Simulation summary

crystal	case	functional	result
intermediate in the insertion reaction HfF$_4$ + SiF$_2$ → Hf(SiF$_3$)F$_3$ in the gas phase	S = 0, new bonds formed and old bonds not yet broken	ωB97X-D3(BJ)	Hf-F distance (bond that the reaction breaks) 2.26 Å; Hf-F Mayer bond order (bond that the reaction breaks) 0.30; Hf-Si distance (bond that the reaction forms) 2.91 Å; Hf-Si Mayer bond order (bond that the reaction forms) 0.07; Si-F distance (bond that the reaction forms) 1.75 Å; Si-F Mayer bond order (bond that the reaction forms) 0.74
transition state of the gas-phase ligand metathesis of HfH$_2$F$_2$ with SiH$_4$ yielding HfH$_3$F and SiH$_3$F	on the singlet potential energy surface	ωB97X-D3(BJ)	Hf-F distance (breaking bond) 2.18 Å; Hf-F Mayer bond order (breaking bond) 0.37; Si-H distance (breaking bond) 1.70 Å; Si-H Mayer bond order (breaking bond) 0.50; Hf-H distance (forming bond) 1.97 Å; Hf-H Mayer bond order (forming bond) 0.44